Task: estimate the HISS result for N substituting for O together with added F near the amorphous SiO2/amorphous InGaZnO4 interface (structural model 2) (1.5 Å into the amorphous InGaZnO4 from interface 1) (remark: one site in one model; includes a wider rearrangement of the stack; not checked against measurements).
Answer: fluorine binding energy (positive when bound, relative to the free atom) for a charge-conserving reaction at q = +2 3.67 eV, fluorine binding energy (positive when bound, relative to the free atom) for a charge-conserving reaction at q = +1 3.11 eV, fluorine binding energy (positive when bound, relative to the free atom) for a charge-conserving reaction at q = 0 3.91 eV, energy required to remove the F atom to a free atom, with the Fermi level at midgap of amorphous InGaZnO4 3.35 eV and F binding energy with EF at the conduction band edge of a-InGaZnO4 (free-atom reference, positive = bound) 3.91 eV

Q: What does HISS give for a silicon dangling bond (three carbon neighbors) with added fluorine near the interface between SiO2 and the polar faces of 4H-SiC (model 2) (0.8 Å into the 4H-SiC from interface 1, the Si face, (0001), of 4H-SiC against SiO2) (remark: one site in one model; the site was built around H, so may be tight; a lower structure may be missing; not checked against measurements)?
A: The fluorine binding energy (positive when bound, relative to the free atom) for a charge-conserving reaction at q = 0 is 6.17 eV, the binding energy of F relative to the gas-phase atom (Fermi energy at the valence-band maximum of 4H-SiC, positive if favourable) is 4.09 eV, the F binding energy relative to the gas-phase atom (positive when bound, EF midway between the VBM and CBM of 4H-SiC) is 5.93 eV and the energy gain on capture of a neutral F atom from vacuum (Fermi level at the 4H-SiC conduction-band minimum, positive if exothermic) is 5.93 eV.